DFT results

Task: estimate the optB88-vdW result for a neutral Sr-site vacancy (V_{Sr}) (site 1 of 2) in Sr₃TiAl₂O₉ (#164) (vs. pure elements, 45 atoms/cell) (remark: doubtful: it includes the strain energy of another functional's geometry).
Answer: ΔEf 9.6 eV

Q: What does r2SCAN+SOC give for Ca₂CdSb₂ (#36) (remark: doubtful: it includes the strain energy of another functional's geometry)?
A: The enthalpy of formation is -1.0 eV atom⁻¹.

Q: What does GAM give for the (1 0 0) facet of CoSn₂ (#140) (d_slab = 6.3 Å) (remark: doubtful: it includes the strain energy of another functional's geometry)?
A: The surface energy γ is 1.2 J/m².

Q: What does HSE06 give for CoPtCu₄Al (#6) (remark: doubtful: the cell isn't fully relaxed)?
A: The calculated band gap is 0.0 eV.